Computed values

h-Al2Ti by DFT (PBEsol) -> lowest optical phonon at the zone centre (negative if imaginary) 219.4 cm⁻¹
Nb4Ta3 (I4/mmm) by DFT (r2SCAN) -> lowest optical phonon at the zone centre (negative if imaginary) 37.09 cm⁻¹
GaAlSe2 (P-6m2) by DFT-LDA -> lowest optical phonon at the zone centre (negative if imaginary) 20.48 cm⁻¹
PbBa2GeO6 (P21) by DFT (PBEsol) -> lowest optical phonon at the zone centre (negative if imaginary) 37.27 cm⁻¹, mean electronic relative permittivity 3.924, long-wavelength refractive index (mean over directions) 1.981
Si3Ge5 (Amm2) by DFT (PBEsol) -> lowest optical phonon at the zone centre (negative if imaginary) 63.93 cm⁻¹
Zn5Se3STe (Cm) by DFT (PBEsol) -> lowest optical phonon at the zone centre (negative if imaginary) 48.10 cm⁻¹
K2SnF6 (potassium hexafluorostannate) (P-31m) by SG4 -> lowest optical phonon at the zone centre (negative if imaginary) -28.88 cm⁻¹, mean electronic relative permittivity 1.936, long-wavelength refractive index (mean over directions) 1.391, birefringence (extraordinary less ordinary index) -0.004
Pt3CuMo4 (Amm2) by PET-OMat-S (machine-learned potential) -> lowest optical phonon at the zone centre (negative if imaginary) 91.85 cm⁻¹
Co3Si (P63/mmc), +1.2% uniaxial strain along [0001] by DFT (PBEsol) -> lowest optical phonon at the zone centre (negative if imaginary) 57.82 cm⁻¹
Cu2NbTi3 (P4/mmm) by DFT (PBEsol) -> lowest optical phonon at the zone centre (negative if imaginary) 100.0 cm⁻¹
AuPtCa2N (P4/mmm) by DFT (PBEsol) -> lowest optical phonon at the zone centre (negative if imaginary) 33.98 cm⁻¹, resistivity from phonons at 300 K (in the basal plane) 23.52 μΩ cm, resistivity from phonons at 300 K (along c) 6.285 μΩ cm, electron-phonon coupling constant λ 0.219, electrons' mean free path at 300 K 12.78 nm
In3PAsSb (Imm2) by DFT (PBEsol) -> lowest optical phonon at the zone centre (negative if imaginary) 40.02 cm⁻¹, mean lattice thermal conductivity at 300 K 10.11 W/(m K), mean lattice thermal conductivity at 300 K with a single isotope of each element 10.14 W/(m K)
Zr3S4Te2 (P-3m1), at 1.5 GPa by rVV10 -> lowest optical phonon at the zone centre (negative if imaginary) 23.81 cm⁻¹
TiCr5 (C2/m), on the lattice of TiV5 by DFT (r2SCAN) -> lowest optical phonon at the zone centre (negative if imaginary) 158.7 cm⁻¹
Al6AuBa (P4/mmm) by SOGGA -> lowest optical phonon at the zone centre (negative if imaginary) 72.10 cm⁻¹
PtMoS2Te2 (P3m1) by rVV10 -> lowest optical phonon at the zone centre (negative if imaginary) 24.87 cm⁻¹
Al2GaN3 (I4/mmm), at 5 GPa by DFT (PBEsol) -> lowest optical phonon at the zone centre (negative if imaginary) 206.6 cm⁻¹, mean lattice thermal conductivity at 300 K 32.36 W/(m K), lattice thermal conductivity across the c axis at 300 K 36.38 W/(m K), mean lattice thermal conductivity at 300 K with a single isotope of each element 32.61 W/(m K)
InSbSe3 (Cmc21) by MACE-MPA-0+D3(BJ) (machine-learned potential) -> lowest optical phonon at the zone centre (negative if imaginary) 24.97 cm⁻¹
ZnCd3CaTe5 (R3m) by DFT (r2SCAN) -> lowest optical phonon at the zone centre (negative if imaginary) 11.35 cm⁻¹
Sn8IrZn3 (Pm-3m) by hybrid DFT (HSE06) -> lowest optical phonon at the zone centre (negative if imaginary) 48.77 cm⁻¹
Ti2ZrSe6 (R-3), +4.5% biaxial strain in the (0001) plane by rVV10 -> lowest optical phonon at the zone centre (negative if imaginary) 15.01 cm⁻¹
Sn4SiGe3 (Pmm2), +2.25% shear strain between [001] and [100] by PET-MAD-S 1.6 (machine-learned potential) -> lowest optical phonon at the zone centre (negative if imaginary) 38.77 cm⁻¹
Bi2STeCl2 (P3m1), -1% uniaxial strain along [0001] by DFT-LDA -> lowest optical phonon at the zone centre (negative if imaginary) 26.21 cm⁻¹
Ni4PtZr (F-43m), at 2.5 GPa by EAM (force field) -> lowest optical phonon at the zone centre (negative if imaginary) 99.83 cm⁻¹